| Crystal | Space group | Functional | Longitudinal sound speed cl [km/s] | Transverse elastic wave velocity [km/s] | θ_Debye [K] | experiment |
|---|---|---|---|---|---|---|
| rock-salt VN | Fm-3m | optB86b-vdW | 9.36 | 5.11 | 820 | Debye temperature 420 K (calorimetric) |